Simulation summary

1. α-cristobalite SiO2(101) terminated by 4.9 non-geminal single silanol groups per nm², reaction O-Sn(NMe2)3* + NH3 → O-Sn(NH2)(NMe2)2* + HNMe2 (co-reactant's ligand exchange; following O-H* + Sn(NMe2)4 → O-Sn(NMe2)3* + HNMe2; the grafted Sn is bonded to one O of the surface), 1.63 nm² surface cell: r2SCAN+rVV10 lower bound on the transition state's imaginary frequency 629 cm-1
2. Si(111) capped by a monolayer of H, one on each topmost Si, etch step (*Si)SiBr3 + HF(g) + H2O(g) → *SiH + H2O(g) + SiBr3F(g) (HF breaking the last Si-Si back bond, with H2O as the proton's relay), 1.15 nm² surface cell: r2SCAN+rVV10 (remark: the saddle covers only a later part of the step) lower bound on the transition state's imaginary frequency 124 cm-1